{"compound": "zinc indium gallium oxide (ZnInGaO4)", "space_group": "R3m", "system": "vanadium on the Ga site, modeled as ordered, q = +2 defects at 1E20/cm³, no phonon scattering by electrons or holes", "method": "PBEsol (partly with r2SCAN force constants) + T-matrix and Boltzmann transport", "remark": "the same calculation in r2SCAN missed its lab check on dopants that give free carriers; the real, disordered material conducts heat much less well", "mean phonon-defect scattering rate at 1.5 THz (mass perturbation only) [ns⁻¹]": 0.042}